Computed values

The reaction phenol → OPh* + H* (by O-H scission, opening one of the surface's Si-O bonds) on methylated amorphous SiO2 as a model for SiOCH, with 2.8 Si–CH3 nm⁻² and 1.4 OH nm⁻² (1.45 nm² surface unit cell) was studied in rev-vdW-DF2//r2SCAN+rVV10 (remark: not checked against measurements; one patch of a glass that a learned potential made; the slab may have a lower form), where its ΔE, separated reactants → adsorbed products equals -0.61 eV.
Within PBEsol ΔSCF on r2SCAN+rVV10 geometries, an F atom (bonded to W; F-W 1.90 Å) of intact adsorbed WF6 on bare, unpassivated (001) surface of the C54 polymorph of TiSi2 (surface coverage 0.64 nm⁻²) (remark: not checked against measurements; the thin slab distorts; the surface is metastable, as it has a lower form; at best metastable, as a reacted form is lower) is found to have a F 1s binding energy plus the adsorbate-free surface's work function minus the 1s binding energy of F bonded to W in gaseous WF6 of -6.48 eV.
Within r2SCAN molecular dynamics, the recoil ejection of Si from the surface of Si(111), with one CH3 on each top Si atom (kick along the outward normal to the Si atom, which has 4 Si-Si bonds to the surface and lies 3.09 Å below the highest atom, 1.15 nm² cell at 0 K, one trajectory after a recoil of 16.5 eV) is found to have a spin moment inside the atomic spheres of the silicon at 49.76 fs of 0.38 μ_B, a spin moment inside the atomic spheres of the silicon at 64.76 fs of 0.45 μ_B, a spin moment inside the atomic spheres of the silicon at 87.26 fs of 0.47 μ_B, a spin moment inside the atomic spheres of the silicon at 211.76 fs of 0.58 μ_B and a spin moment inside the atomic spheres of the silicon at 247.76 fs of 0.57 μ_B.
Within ωB97M-V//ωB97X-D3(BJ), gaseous [AlH3]2 (name: aluminium trihydride dimer) (remark: not checked against measurements) is found to have an adiabatic electron affinity (anion optimises to a rearranged structure) of 0.33 eV and a VDE of the rearranged anion of 2.18 eV.
Within r2SCAN+rVV10, a freestanding (100)-oriented cubic fluorite CeO2 (Fm-3m) film 6 cation layers thick (H2O coverage of 4 per 29 Å² on each side) (remark: not checked against measurements) is found to have an energy relative to the bulk cubic (fluorite, Fm-3m) phase and free H2O at 0 K of -249.3 meV per cation.
Within r2SCAN with semicore states, an O atom (bonded to 2 In and 2 Zn at 1.96 to 2.25 Å) in amorphous-phase InGaZnO4 (defect-free, melt-quenched sample 8) (remark: such values missed their lab check; a learned potential made the glass) is found to have a NQCC C_Q for ¹⁷O of 1.31 MHz.
Within HSE06 on r2SCAN geometries, an O atom (bonded to 2 In and 2 Ga; 3.65 Å from the defect) at interstitial H (charge +1; as a hydroxyl; nearest metals In at 2.5 Å, In at 2.7 Å, Ga at 3.0 Å, In at 3.2 Å and In at 3.3 Å) in amorphous 1:4:1 indium-gallium-zinc oxide (remark: such values missed their lab check; a learned potential made the glass) is found to have a NQCC C_Q for ¹⁷O of -2.38 MHz.
Within HSE06 on r2SCAN+rVV10 geometries, anatase TiO2 with 2 In for Ti and 1 O vacancy in 8 formula units (lowest arrangement found, stress-free) (remark: the same calculation in r2SCAN+rVV10 missed its lab check; the anatase cell is probably only metastable; the anatase cell is partly reconstructed; these methods wrongly put other TiO2 phases below rutile) is found to have a relative phase energy E − E(rutile) of 10.0 meV per formula unit.
Within B3LYP-D4/C-PCM, the first intermediate in the aqueous cleavage of the Si-H bond of Si(SiH3)(PH2)(OH)-H (a cluster model of silicon with phosphorus) by OH⁻ (3 further explicit waters, etchant at 1 mol/L, associative path; at this point: adduct) is found to have a length of the Si–H bond to the leaving group of 1.495 Å.
Within DFT-r2SCAN, fluorine at the Σ9 (114)[1-10] symmetric tilt grain boundary in bcc tungsten (solute replacing W at 1.2 Å from the GB plane, coverage of 1 atom per 0.85 nm²) (remark: this method missed its lab check) is found to have a solute binding energy relative to a substitutional site in bulk W, negative if bound of -2.44 eV.
Mn diffusion along the Cu(111)/N-terminated TiN(111) coincidence interface (4:3 supercell match, relative rotation 30°, with the strain (-2.4% and -2.4%) applied to TiN) was studied in DFT-PBEsol (remark: the same calculation in r2SCAN missed its lab check; an idealized interface), where its segregation energy from the energetically most favorable site in bulk copper (negative if exothermic) equals -0.79 eV.
Within PBEsol ΔSCF on r2SCAN+rVV10 geometries, an I atom (in I3Ti; bonded to Ti, and to 2 Ru of the surface; one of 2 alike) of reacted TiI4 (split into I3Ti (on Al and Ru) and I (on Al and Ru)) on clean (110)-oriented RuAl surface (surface coverage 1.00 nm⁻²) (remark: its lab check passed, but had no case like this; other products may be lower) is found to have a BE(I 3d5/2) relative to the Fermi edge with single-line experimental calibration of 619.83 eV.
Within DFT-r2SCAN, an O atom (bonded to 3 In; 3.36 Å from the defect) at interstitial H (charge +1; as a hydroxyl; nearest metals In at 2.5 Å, In at 2.7 Å, In at 2.7 Å, In at 2.7 Å and Zn at 2.7 Å) in amorphous In-Ga-Zn oxide (In:Ga:Zn = 2:2:1) (remark: such values missed their lab check; a learned potential made the glass; includes a lasting rearrangement of the glass) is found to have a NQCC C_Q for ¹⁷O of 2.98 MHz and a quadrupolar asymmetry parameter ηQ of 0.73.
the ionization of [CrO2(OH)2] in water to its conjugate base [CrO3(OH)]⁻ and H⁺ was studied in DLPNO-CCSD(T)/CBS//B3LYP-D4 plus ωB97M-V/SMD solvation with no outer waters and a literature proton hydration energy (remark: the same calculation in ωB97M-V/SMD missed its lab check; the method's mean absolute error on like measurements is 4.4 log units; a large T1 diagnostic), where its ionisation constant pKa at 25 °C equals -4.1.
Within PBE0-D3(BJ)//ωB97X-D3(BJ), gaseous HC3N (name: cyanoacetylene) (remark: this method's mean absolute error is over its lab check's limit) is found to have an adiabatic electron affinity (AEA) of 0.33 eV.
the reaction C6H6* → CHCHCHCHCHCH* on Cu(111) was studied in RPBE//rev-vdW-DF2 (remark: the reactant is unbound in this method, so this means little), where its ETS − EIS, with the adsorbed reactant as initial state equals 2.77 eV.